Simulation summary

At the r²SCAN+rVV10 level, a Ba substitutional on Sr (10-fold site) in hexagonal strontium oxychloride (P63mc) (1/16 substitution) shows a substitutional energy of -0.10 eV. At the HSE level, a Se substitutional on Cu (site 1 of 2) in tetragonal Cu3AsS4 (I-42m) (1/12 substitution) (remark: doubtful: a missing or small moment may come from starting with too little spin, or none) shows a substitutional energy of 3.07 eV. According to N12, a Hg substitutional on Cd in monoclinic CdZn4SeTe4 (Cm) (1/5 substitution) (remark: doubtful: it includes the strain energy of another functional's geometry) has a substitutional energy of 0.59 eV. At the GGA-PBEsol level, Zn substituting for Ni in Nb2PtNi (P4/mmm) (1 in 8) shows a substitutional energy of 0.22 eV. At the GGA-PBEsol level, As substituting for Ge in SrRu2Ge2 (I4/mmm) (1 in 10) shows a substitutional energy of -0.55 eV. According to SCAN+rVV10, S substituting for O (6-fold site) in hexagonal La2O3 (P-3m1) (1 in 18) (remark: doubtful: it includes the strain energy of another functional's geometry) has a substitutional energy of 2.11 eV. At the r²SCAN+SOC level, an Y substitutional on Ba in orthorhombic perovskite barium titanate (1/8 substitution) (remark: doubtful: it includes the strain energy of another functional's geometry) shows a substitutional energy of -0.18 eV. At the r²SCAN level, a P substitutional on C (site 4 of 6) in triclinic Sn3Si5C6Ge2 (P1) (1/12 substitution) (remark: doubtful: it includes the strain energy of another functional's geometry) shows a substitutional energy of 0.55 eV. According to GGA-PBEsol, Mg substituting for Bi in Bi2OS2 (Ibam) (1 in 12) has a substitutional energy of -1.12 eV. According to GGA-PBEsol, a Nb substitutional on Ti in tetragonal Hf2ZrTiO8 (hafnium zirconium titanium oxide) (P-42m) (1/4 substitution) has a substitutional energy of 2.29 eV. According to PET-OMat-S (machine-learned potential), an Al substitutional on Sn (site 3 of 3) in monoclinic Bi2Sn3As6 (bismuth tin arsenide) (Cm) (1/9 substitution) has a substitutional energy of 0.09 eV. At the LDA level, Ir substituting for W in scheelite-type BaWO4 (I41/a) (1 in 4) (remark: doubtful: it includes the strain energy of another functional's geometry) shows a substitutional energy of 8.47 eV. According to HSE, a Sn substitutional on Sb in orthorhombic K4Cu2SbBi (Amm2) (1/4 substitution) (remark: doubtful: it includes the strain energy of another functional's geometry) has a substitutional energy of 1.84 eV. According to r²SCAN, Ti substituting for Zr (site 1 of 2) in ZrPdAs (P63/mmc) (1 in 16) has a substitutional energy of 1.13 eV. At the GGA-PBEsol level, Au substituting for Ag (11-fold site) in YAg6Al4 (P-6m2) (1 in 18) shows a substitutional energy of -0.67 eV. According to HSE, a Sb substitutional on Te (3-fold site) in orthorhombic BaYAgTe3 (barium yttrium silver telluride) (Cmcm) (1/18 substitution) (remark: doubtful) has a substitutional energy of 2.30 eV.